At the r²SCAN, from the Fermi surface level, SnGe2Te4 (space group R-3m) shows a mean plasma energy ħω_p from r²SCAN of 3.81 eV. At the r²SCAN, from the Fermi surface level, Y3Te4 (space group R-3m, no. 166) shows a mean plasma energy ħω_p from r²SCAN of 2.52 eV.